- YSc2InN4 (P4/mmm), -1% biaxial strain in the (001) plane: SOGGA elastic strain energy 3.390 meV/atom, half-trace of the in-plane stress tensor (compression negative) -4.299 GPa
- cotunnite hafnium oxide, uniaxial strain ε = -3% along [010]: PET-OMat-S (machine-learned potential) elastic strain energy 7.441 meV/atom, applied uniaxial stress (σ > 0 for tension) -8.086 GPa
- Ag2HgCl2Br2 (C2), +2.25% shear strain between [001] and [010]: GFN1-xTB (tight binding) elastic strain energy 0.210 meV/atom, shearing stress (τ) 0.089 GPa
- NaLiZrSe3 (C2/m), +0.8% biaxial strain in the (001) plane: r²SCAN elastic strain energy 0.854 meV/atom, half-trace of the in-plane stress tensor (compression negative) 0.753 GPa
- ZnAlSbTe (R3m), -1% uniaxial strain along [1-100]: r²SCAN elastic strain energy 0.688 meV/atom, applied uniaxial stress (σ > 0 for tension) -0.759 GPa
- In2Ga2AlAs5 (I-4m2, No. 119), (001) in-plane biaxial strain of -0.8%: PET-OMat-S (machine-learned potential) elastic strain energy 0.895 meV/atom, half-trace of the in-plane stress tensor (compression negative) -0.697 GPa
- Na2SnTeO6 (R3, No. 146), uniaxial strain ε = +2% along [0001]: r²SCAN elastic strain energy 1.385 meV/atom, applied uniaxial stress (σ > 0 for tension) 1.674 GPa
- TiCu2Al (Fm-3m, No. 225), ε_biax = +2% in the (110) plane, all other strains zero: EAM (force field) elastic strain energy 5.089 meV/atom, half-trace of the in-plane stress tensor (compression negative) 2.749 GPa
- lanthanum indate (P63/mmc, No. 194), uniaxial strain ε = -3% along [11-20]: r2SCAN+SOC elastic strain energy 6.175 meV/atom, applied uniaxial stress (σ > 0 for tension) -4.190 GPa
- InAlSb2 (P-4m2, No. 115), (001) in-plane biaxial strain of +0.8%: LAK elastic strain energy 1.073 meV/atom, half-trace of the in-plane stress tensor (compression negative) 0.648 GPa
- LaLuY2O6 (Pm, No. 6), uniaxial strain ε = -1% along [100]: PET-OMAD-S (machine-learned potential) (remark: doubtful: it relaxed to a cell whose proportions differ from the given one's by over 8%) elastic strain energy 0.394 meV/atom, applied uniaxial stress (σ > 0 for tension) -0.804 GPa
- InGa3P2Sb2 (Pm, No. 6), uniaxial strain ε = -3% along [100]: HSE elastic strain energy 9.285 meV/atom, applied uniaxial stress (σ > 0 for tension) -3.889 GPa
- NaAg2ScCl6 (R-3, No. 148), uniaxial strain ε = -1% along [1-100]: GGA-PBEsol elastic strain energy 0.191 meV/atom, applied uniaxial stress (σ > 0 for tension) -0.264 GPa
- SrYAl4 (F-43m, No. 216), (110) in-plane biaxial strain of -0.5%: PET-OMAD-S (machine-learned potential) elastic strain energy 0.531 meV/atom, half-trace of the in-plane stress tensor (compression negative) -0.738 GPa
- InBiO4 (Cmmm, No. 65), (001) in-plane biaxial strain of +1.5%: GGA-PBEsol elastic strain energy 3.886 meV/atom, half-trace of the in-plane stress tensor (compression negative) 3.038 GPa
- CaB2SiO6 (R-3, No. 148), (11-20) in-plane biaxial strain of +2%: r²SCAN elastic strain energy 6.983 meV/atom, half-trace of the in-plane stress tensor (compression negative) 5.741 GPa